DFT results

Al2N2Tl (P3m1) / r2SCAN meta-GGA / mean atomic volume: 14.2 Å³/atom
NbSbSi (P4/nmm) / r2SCAN meta-GGA / formation energy: -0.46 eV/atom